Formula; System; Functional; Remark; Transition level above valence band of amorphous Al2O3 (+1/0) [eV]; Transition level above valence band of amorphous Al2O3 (0/-1) [eV]
interstitial H near the interface of amorphous Al2O3 on amorphous SiO2; 2.1 Å into the amorphous Al2O3 from interface 1, bonded to 1 O at charge +1, bonded to 2 Al at charge -1; r²SCAN; "one site in one model; a metastable level in HSE06; its depth differs with its charge; the same calculation in HSE06 missed its lab check"; 3.84; 1.18